According to r2SCAN, NaPbCuF<sub>6</sub> (sodium lead copper fluoride) (#149) has an ab-plane hole mass of 2.7 mₑ and an effective mass of holes in the c direction of 1.3 mₑ.
According to r2SCAN, CaRu<sub>4</sub>As<sub>12</sub> (calcium ruthenium arsenide) (#204) has a mean Bader basin volume V<sub>Bader</sub> of Ca of 14.1 Å3, a mean Bader basin volume V<sub>Bader</sub> of Ru of 16.8 Å3 and a mean Bader basin volume V<sub>Bader</sub> of As of 19.1 Å3.
According to r2SCAN+U, Mg<sub>2</sub>VWO<sub>6</sub> (magnesium vanadium tungsten oxide) (#1) has a Pugh ratio (K/G) of 1.96, a longitudinal sound velocity of 7.27 km s⁻¹, a transverse sound velocity of 4.01 km s⁻¹, a mean sound velocity v<sub>m</sub> of 4.46 km s⁻¹, a Debye temperature θ<sub>D</sub> of 607 K and a minimum lattice contribution to the thermal conductivity of 1.8 W m-1 K-1.
According to r2SCAN + spin-orbit coupling, NaTlCa2Br6 (R3) has a valence-band spin splitting of 24 meV, a valence-band linear Rashba/Dresselhaus spin-splitting coefficient of 0.12 eV Å, a spin splitting Δ<sub>CB</sub> of 31 meV and a conduction-band spin-splitting coefficient α of 0.29 eV Å.